DFT results

P at the Σ3(111)[1-10] coherent twin boundary in fcc Cu, occupying Cu lattice sites, 1.51 solutes per nm²
functional: LAK + Landauer transport
remark: the same calculation in r2SCAN missed its lab check on pure metals' clean boundaries; the solute hardly binds there; the solute's site lies off the boundary plane; may not be converged
additional specific resistance due to the solute: 0.139 fΩ m²
specific resistance (resistance × area): 0.165 fΩ m²
⟨R⟩, average electron reflection probability: 15.5 %
Landauer conductance per unit cross-sectional area: 0.9419 ×10¹⁵ S/m²

bcc Mo Σ23 asymmetric GB (40.5°, (5 -14 3)/(-5 -13 6)) with an interstitial O atom, MLFF-screened site, rank 8 out of 86 counting from the most stable, areal solute concentration 0.66 atoms/nm²
functional: r2SCAN + Landauer transport
remark: this method missed its lab check on pure metals' clean boundaries
additional specific resistance due to the solute: 0.097 fΩ m²
specific resistance (resistance × area): 1.02 fΩ m²
mean electron reflection probability for incidence from the (5 -14 3) grain: 55.8 %
mean electron reflection probability for incidence from the (-5 -13 6) grain: 55.2 %
Landauer conductance per unit cross-sectional area: 0.5419 ×10¹⁵ S/m²

N at the Σ7 (21-30) symmetric tilt boundary about [0001] in hcp Ru, interstitial solute, 1.64×10¹⁴ atoms/cm²
functional: LAK + Landauer transport
remark: the same calculation in r2SCAN missed its lab check on pure metals' clean boundaries; may not be converged
additional specific resistance due to the solute: 0.098 fΩ m²
specific resistance (resistance × area): 0.677 fΩ m²
⟨R⟩, average electron reflection probability: 49.9 %
Landauer conductance per unit cross-sectional area: 0.7365 ×10¹⁵ S/m²